Simulation summary

r2SCAN+rVV10 gives monoclinic-phase ZrO₂ (P21/c) with 6.25% of anion sites occupied by Se (relaxed lattice, Zr₃₂O₆₀Se₄ simulation cell) a mean bond length of oxygen atoms of 2.155 Å.